At the PET-MAD-S 1.6 (machine-learned potential) level, the neutral Cu vacancy (VCu) in Nb2CuC MAX phase (32-atom supercell, elemental reference states) shows a defect formation energy of 1.26 eV.